Computed values

C at the Se site of monolayer GeSe in its puckered, phosphorene-type phase (free-standing) | HSE06 (remark: such sites, shapes and spins missed their lab check) | net spin magnetic moment (q = -2): 0.0 Bohr magnetons | dNN(C–Ge), q = -2: 1.93 Å | atomic charge of C by Bader partitioning, total charge -2: -1.60 e
substitutional defect Ag_Mo in an unsupported 2H-MoS2 sheet one monolayer thick | HSE06 (remark: such values missed their lab check) | transition level ε(+/0) measured from the VBM: 0.49 eV | transition level ε(+/0) measured down from the CBM: 1.73 eV | absolute (+1/0) transition level (vacuum level = 0): -5.88 eV | transition level ε(0/−) measured from the VBM: 1.48 eV | transition level ε(0/−) measured down from the CBM: 0.74 eV | absolute (0/-1) transition level (vacuum level = 0): -4.90 eV
cubic Laves phase Al2Ca, geometry optimized at the r²SCAN level | PBEsol + Boltzmann transport with a constant mean free path (remark: not checked against measurements) | orbital contribution to the transverse MR ratio (3-axis avg., B·λ = 100 T·nm): 1.6 % | orbital contribution to the transverse MR ratio (3-axis avg., B·λ = 1000 T·nm): 46 % | orbital Δρ∥/ρ0 averaged over three axes at Bℓ = 100 T·nm: 0.74 % | orbital Δρ∥/ρ0 averaged over three axes at Bℓ = 1000 T·nm: 14 %
interlayer of boron (8.2 atoms/nm²) sandwiched between the Al-terminated and Al2-terminated (110) surfaces of θ-phase CuAl2, bottom-to-top order, close-packed directions parallel | r²SCAN (remark: an idealized interface; a lower structure may exist) | d_min(B-Al): 2.22 Å | d_min(B-Cu): 2.22 Å
Ca and Si co-doped wurtzite AlN (12.5% and 12.5% of cation sites, respectively), cell and ions relaxed to zero stress, one Al36Ca6Si6N48 SQS cell, single ferroelectric domain | r²SCAN (remark: the same calculation in r2SCAN+rVV10 missed its lab check) | piezoelectric strain constant d33: 5.9 pm/V | piezoelectric strain constant d31: -2.4 pm/V | piezoelectric strain constant d15: -3.5 pm/V | thin-film piezoelectric coefficient d33,f along c, substrate-clamped: 4.30 pm/V
monoclinic zirconium oxide [P2_1/c], N_O, charge 0, spin 1/2, on the O site with 3 Zr at a mean 2.09 Å, about C1 symmetry, nucleus: N with 3 Zr at 2.12 to 2.20 Å, part of the defect and with the most spin | r2SCAN on HSE06 geometries (remark: this charge is never the stable one; in a test radical the isotropic part was over 25% off the all-electron value) | a_iso(¹⁴N): 39.2 MHz | ¹⁴N anisotropic hyperfine constant b (A∥ = a + 2b): 35.8 MHz
reaction cyclo[CH(Si)CHCHCHCH]* → (Cp)* + Si* on Si-terminated PtSi(011) (axes b < a < c) | rev-vdW-DF2 (remark: this method missed its lab check) | activation energy from the adsorbed reactant: 0.72 eV
non-crystalline In–Ga–Zn oxide with [In]:[Ga]:[Zn] = 2:3:1, O atom (bonded to 1 In and 2 Ga; 2.56 Å from the defect) at interstitial H (charge +1; as a hydroxyl; nearest metals Ga at 2.4 Å, In at 2.6 Å, In at 2.9 Å, Zn at 3.0 Å and Ga at 3.1 Å) | HSE06 on r2SCAN geometries (remark: such values missed their lab check; a learned potential made the glass; includes a lasting rearrangement of the glass) | ¹⁷O quadrupolar coupling constant C_Q: 5.43 MHz
isolated slab with 8 metal-atom layers built from bulk ferroelectric Pca21 Hf0.5Zr0.5O2 in the (110) orientation, [001] polar axis, layer-by-layer Hf/Zr ordering, biaxial strain ε = -1.5%, adsorbate-free | one-shot HSE06 on r2SCAN+rVV10 orbitals and geometries (remark: this method missed its lab check; the k-mesh can miss a band edge) | average bulk-referenced IP of the two surfaces: 6.91 eV
InGaZnO4 in the amorphous phase, Zn atom (bonded to 5 O; 3.73 Å from the defect) at an O vacancy (charge +2; the missing O was bonded to 1 In, 1 Ga and 2 Zn; nearest metals Ga at 2.0 Å, Zn at 2.1 Å, Zn at 2.2 Å, In at 2.4 Å and Ga at 3.5 Å) | r²SCAN (remark: not checked against measurements; a learned potential made the glass; without the cell's charged background, about 0.2 eV higher per unit of positive charge; with the core hole its sign may differ) | initial-state Zn 1s core-level binding energy shift relative to the Zn average in the defect-free film: -0.15 eV | initial-state Zn 1s core-level binding energy shift relative to the same atom in the defect-free structure: 0.09 eV
a vacancy of Mo beside a vacancy of Se in free-standing monolayer 2H-MoSe2 | r2SCAN+rVV10 (remark: such values missed their lab check) | transition level ε(−/2−) measured from the VBM: 1.75 eV | transition level ε(−/2−) measured down from the CBM: -0.18 eV | absolute (-1/-2) transition level (vacuum level = 0): -3.83 eV
otherwise clean Si0.25Ge0.75(001)-(2×1), reaction Cl* + H* → HCl(g) (recombinative desorption) at the two atoms of one dimer (Si-Cl and Si-H), 2.51 nm² slab cell | r2SCAN+rVV10 (remark: not checked against measurements; one random arrangement of the alloy) | ΔE to the non-interacting products (reaction energy): 2.88 eV
a-WO3 with 4.1 OH/nm² (W native oxide model), dicarbonyl(cyclopentadienyl)(ethyl)ruthenium adsorbed, lateral cell area: 1.46 nm² | r2SCAN+rVV10 (remark: not checked against measurements; one patch of a glass that a learned potential made) | E_ads of the molecule (negative = bound): -0.82 eV
O interstitial in amorphous In-Ga-Zn-O (In:Ga:Zn = 1:3:2), at a site where it rests at charge 0 as a peroxide ion, with O bonded to Ga at 1.88 Å, Zn at 2.08 Å, and O bonded to Ga at 1.84 Å | HISS (remark: a learned potential made the glass; not checked against measurements, and a related check on crystals missed; one site in one model) | transition level ε(0/2−) measured down from the CBM: 1.73 eV | transition level ε(0/2−) measured from the VBM: 2.02 eV
Ir(NO) → Ir + NO (gas phase) | CCSD(T)//ωB97X-D3(BJ) (remark: not checked against measurements; some of this molecule's thresholds have a large triples correction; includes a large, rough spin-orbit shift) | bond cleavage energy at 0 K: 2.91 eV
gas-phase reaction GeMe3(O2CH) → GeHMe3 + CO2 | ωB97M(2)//PBE0-D3(BJ) (remark: not checked against measurements) | ΔH_298K for the reaction: 39.1 kJ mol⁻¹
dissociation of adsorbed CH3CH2CH3 into adsorbed CH3CH2CH2 and H on Mo/Si-terminated tetragonal MoSi2(110) | RPBE//rev-vdW-DF2 | transition-state level on the energy profile, with the gas-phase reactant as zero: 1.37 eV
cubic platinum [Fm-3m], cleavage along a (111) plane doped with Ru at Pt sites, ruthenium sheet concentration 3.72/nm², equivalent to 1 in every 4 primitive planar cells, neutral supercell, split at an interlayer distance of 2.27 Å | RPBE on rescaled r2SCAN geometries (remark: not checked against measurements) | relaxed W_sep (total for the two surfaces): 2.88 J/m^2
CrB-type tantalum monoboride | r2SCAN + spin-orbit coupling (remark: not checked against measurements) | total Fermi surface area, summed over both spins: 18.2 Å⁻² | ⟨vF⟩: 7.15 ×10⁵ m/s | N(EF): 0.191 states/(eV atom)
amorphous Al2O3 film on amorphous InGaZnO4, Al atom (bonded to 5 O at 1.75 to 2.15 Å and 1 Cl at 2.26 Å; bonded to the added Cl; 2.9 Å into the amorphous Al2O3 from the interface) at an O vacancy with added Cl (charge +1; 5.2 Å into the amorphous Al2O3 from the interface) in a stack | HSE06 ΔSCF (remark: atoms' shifts narrowly missed their lab check; one small model of the interface; the frozen core made Al's shifts 12% off in test molecules) | Al 2p core-level shift relative to the same atom in the defect-free structure: 0.66 eV
step in which adsorbed CH2CHCHCH2 and adsorbed O react to give adsorbed CH2CHCCH2 and adsorbed OH on Rh(211) | optB88-vdW//rev-vdW-DF2 (remark: the same calculation in rev-vdW-DF2 missed its lab check) | Ea relative to separately adsorbed reactants: 1.75 eV
a free-standing (100) film of 6 cation layers cut from monoclinic (P21/c) HfO2, bare | HSE06 on r2SCAN+rVV10 geometries (remark: not checked against measurements; the k-mesh can miss a band edge) | ionisation energy (mean of both faces): 8.27 eV | electron affinity E_vac − EC (avg. of both sides): 3.02 eV | computed bandgap (counting any surface states): 5.25 eV
the gas-phase dissociative ionization e⁻ + TeMeCl → TeMe⁺ + Cl + 2 e⁻ | CCSD(T)//ωB97X-D3(BJ) (remark: not checked against measurements) | thermochemical reaction threshold ΔE(0 K): 10.92 eV
gaseous C2H5I, name: iodoethane | CCSD(T)//ωB97X-D3(BJ) (remark: not checked against measurements) | EA (adiabatic, anion made up of loosely associated fragments): 0.78 eV | VDE of the anion (dissociated into weakly bound fragments): 3.07 eV
anatase titania [I4_1/amd], Cu_Ti, charge -2, spin 1/2, about C2v symmetry, nucleus: O with 2 Ti at 1.86 to 1.93 Å and 1 Cu at 1.96 Å, 1.96 Å from the atom with the most spin, mean of 2 alike | HSE06 | atomic p spin population ρp (PAW sphere): 0.036 electrons
gaseous Ta(NEt)F3⁺, doublet, cation of: (ethylimido)trifluorotantalum | ωB97X-D3(BJ) | Ta–N distance: 1.862 Å | distance between the central Ta atom and a coordinating F atom: 1.827 Å | smallest F–Ta–F bond angle: 109 deg | widest angle at tantalum between two Ta–F bonds: 115 deg | F-Ta-N bond angle (min.): 107 deg | maximum bond angle θ(F-Ta-N): 108 deg
PtAl2 [Fm-3m], interstitial Al, in an open site, not as a dumbbell, lowest such form found | PBEsol + dilute-defect thermodynamics (remark: not checked against measurements) | apparent activation energy of defect formation at 300 °C in the perfectly stoichiometric compound: 0.36 eV | effective formation energy at 300 °C with 0.2 at.% excess Al: 0.00 eV | effective formation energy at 300 °C with 0.2 at.% excess Pt: 0.54 eV
amorphous Si3N4 with 4.3 NH2 and 4.3 NH per nm², reaction N-[C4H8O]* + HfCp2Me2 → N-Hf(C5H5)2Me* + [C4H8O]Me* (HfCp2Me2 = bis(cyclopentadienyl)dimethylhafnium) at a full inhibitor layer of butanal (bound by butanal → C4H8O*; 0.9 per nm²), 1.16 nm² cell | HSE06-D3(BJ)//r2SCAN+rVV10 (remark: not checked against measurements; a structure isn't fully relaxed; from a constrained structure, not a true saddle; its edge-sharing tetrahedra may be unusually reactive; one patch of a glass that a learned potential made; the slab has a lower form) | apparent activation energy relative to the separated reactants: 3.73 eV | ΔE‡ (from the adsorbed state): 4.72 eV
amorphous SiOₓ with x = 1.5 (modelled as Si44O66), reaction Si-O + H2O → Si-OH + H-O of one molecule with one Si-O bond, at one 1.63 Å bond picked as typical, with the attacked Si bonded to 4 O, and the leaving O to 2 Si at an angle of 156° to the bond | r2SCAN+rVV10 (remark: this method missed its lab check on reaction energies; the glass is a bond-switching model) | energy of the product minus that of the free molecule plus the empty glass: 0.39 eV
amorphous Al2O3 surface bearing 7.2 OH groups per nm², reaction [C5H7O2]* + Mo(NMe2)4 → NMe2* + [C5H7O2]Mo(NMe2)3* (Mo(NMe2)4 = tetrakis(dimethylamido)molybdenum) at a full inhibitor layer of acetylacetone (enol) (bound by Hacac + OH* → C5H7O2* + H2O; 3.6 per nm²), cell footprint 1.11 nm², gas pressure set to 10 Pa | transition-state theory on rev-vdW-DF2//r2SCAN+rVV10 (remark: not checked against measurements; a higher saddle may lie on the way; from a constrained structure, not a true saddle; in the adsorbed product the ligand only bridges to the surface; one patch of a glass that a learned potential made; the product can fall back, so it assumes a further step that takes 1 s; the slab has a lower form; with estimated vibrations) | log10 of the net rate per site in s⁻¹ at 150 °C, ignoring competing reactions: -36.4 | log10 of the net rate per site in s⁻¹ at 250 °C, ignoring competing reactions: -32.9 | log10 of the net rate per site in s⁻¹ at 350 °C, ignoring competing reactions: -30.6
(3 NH2 + 1 NH3) per 4 top Al atoms on AlN(0001), trimethoxy(propyl)silane adsorbed, cell footprint 1.00 nm², gas pressure set to 10 Pa | transition-state theory on optB88-vdW//r2SCAN+rVV10 (remark: not checked against measurements; the polar slab has an unscreened field) | log10 θeq of the intact molecule at 250 °C, neglecting reactions: -5.4
antifluorite dirhodium phosphide, no grain boundaries, completely diffuse surface scattering, orientation average | r2SCAN + spin-orbit coupling + a Boltzmann size-effect model (remark: not checked against measurements; its bulk resistivity comes from a calculation that missed its lab check) | electrical resistivity at T = 295 K for a square cross-section interconnect line with 5 nm width: 22.3 μΩ-cm | electrical resistivity at T = 295 K for a square cross-section interconnect line with 10 nm width: 13.2 μΩ-cm | electrical resistivity at T = 295 K for a square cross-section interconnect line with 20 nm width: 8.50 μΩ-cm | electrical resistivity at T = 295 K for a square cross-section interconnect line with 50 nm width: 5.67 μΩ-cm